monoclinic ScInAl$_2$N$_4$ (space group C2/m), biaxially strained by -0.8% in the (100) plane / PET-OMat-S (machine-learned potential) / mean lattice thermal conductivity at 300 K: 11.60 W/(m K) / mean lattice thermal conductivity at 300 K with a single isotope of each element: 11.61 W/(m K)
cubic PdZn$_2$ (space group Fm-3m), at the lattice parameters of PdAl$_2$ / r2SCAN-L / density of states within about 0.2 eV of the Fermi level: 0.308 states/eV per atom / mean Fermi velocity: 11.04 10⁵ m/s
H8PNF2 (space group F-43m) / TASK (remark: doubtful) / hole mass (harmonic mean over directions): 2.891 m_e
δ-Al$_3$Ni$_2$, [0001]–[11-20] shear strain: +0.75% / MACE-MPA-0 (machine-learned potential) / lowest optical phonon at the zone centre (negative if imaginary): 180.8 cm⁻¹
trigonal WV$_3$N$_4$ (space group P3m1) / PET-OMat-S (machine-learned potential) / formation energy: -0.69 eV/atom
monoclinic Pt$_4$Au (space group C2/m) / vdW-DF3-opt1 / volume: 15.6 Å³/atom
tetragonal GaAl$_4$Sb$_5$ (space group I-4m2) / GGA-PBEsol / theoretical band gap: 0.81 eV; vs experimental value: Al0.8Ga0.2Sb (alloy, F-43m): band gap = 1.49 eV (300 K, cast ingot, p-type 8.6e17 to 2.8e18 cm-3, optical)
triclinic Zn$_2$SiGePAs$_3$ (space group P1) / GGA-PBEsol / volume: 21.1 Å³/atom
SrCaO2 (space group R-3m) / revTPSS / mean electron effective mass: 0.53 m_e
rhombohedral BaIr$_2$Cu (space group R3m), biaxially strained by -1.2% in the (0001) plane / r2SCAN-L / theoretical band gap: 0.00 eV
tetragonal Ag$_3$CuCl$_4$ (space group I-42m), biaxially strained by +2.4% in the (100) plane / MACE-MPA-0 (machine-learned potential) (remark: without LO-TO splitting) / highest zone-center phonon frequency: 213 cm-1
rhombohedral Pb$_3$SnS$_4$ (space group R-3m), at 6 GPa / PET-MAD-S 1.6 (machine-learned potential) (remark: without LO-TO splitting) / highest zone-center phonon frequency: 271 cm-1
rhombohedral LiAuH$_2$ (space group R-3m), ε_[11-20] = -1%, uniaxial / HSE / theoretical band gap: 0.88 eV
trigonal Ga$_3$N$_2$As (space group P3m1) / GGA-PBEsol / density of states within about 0.2 eV of the Fermi level: 0.146 states/eV per atom
hexagonal ZnMoN$_2$ (space group P6$_3$/mmc) / TASK / hole mass (harmonic mean over directions): 0.749 m_e
Ni2CuSn (space group I4/mmm) / GGA-PBEsol / resistivity times mean free path, ρλ (mean over directions): 7.678 10⁻¹⁶ Ω m² / resistivity times mean free path, ρλ (along c): 6.351 10⁻¹⁶ Ω m² / Poisson's ratio (Hill average): 0.361 / longitudinal speed of sound in a polycrystal: 5.011 km/s / transverse speed of sound in a polycrystal: 2.334 km/s / elastic Debye temperature: 334.6 K
cubic HfCo$_4$Pt (space group F-43m) / LDA / density of states within about 0.2 eV of the Fermi level: 1.500 states/eV per atom / spin polarisation near the Fermi level: -77.07 % / largest spin moment on one atom: 1.450 μB
hexagonal close-packed Ti, ε_[0001] = +2%, uniaxial / AM05 / resistivity times mean free path, ρλ (in the basal plane): 13.29 10⁻¹⁶ Ω m² / resistivity times mean free path, ρλ (along c): 9.745 10⁻¹⁶ Ω m² / energy relative to the unstrained cell: 3.612 meV/atom / uniaxial stress, positive in tension: 3.128 GPa
monoclinic Nb$_2$Ru$_2$CN$_3$ (space group P2/m) / GGA-PBEsol / bulk modulus: 320 GPa
tetragonal Mg$_2$ZrIn (space group P4/mmm) / optB88-vdW / volume: 23.2 Å³/atom
tetragonal AgInTe$_2$ (space group I-42d), under biaxial strain of -2.4% in the (100) plane, other dimensions fixed / r²SCAN / theoretical smallest direct gap: 0.652 eV; vs experimental value: unstrained AgInTe2 (I-42d): smallest direct gap = 1.12 eV (300 K, absorption)
monoclinic Pd$_3$TeS$_3$Se$_2$ (space group Cm) / r2SCAN-L / density of states within about 0.2 eV of the Fermi level: 0.395 states/eV per atom
rhombohedral KB$_2$AsO$_6$ (space group R-3) / SevenNet-l3i5 (machine-learned potential) / shear modulus (Hill average): 40.52 GPa / Young's modulus (Hill average): 100.8 GPa / elastic constant C11: 221.9 GPa / elastic constant C12: 39.70 GPa / elastic constant C13: 34.39 GPa / elastic constant C33: 55.68 GPa
MgScIrRh (space group F-43m) / GGA-PBEsol / lowest optical phonon at the zone centre (negative if imaginary): 146.9 cm⁻¹ / electron-phonon coupling constant λ: 0.154 / electrons' mean free path at 300 K: 22.39 nm